{"compound": "platinum copper boride (Pt₉Cu₃B₅)", "space_group": "P6̄2m", "system": "neutral boron-on-platinum antisite (3-fold site), 34-atom supercell, referenced to the pure elements", "method": "PET-OMat-S (machine-learned potential)", "formation energy [eV]": 2.4}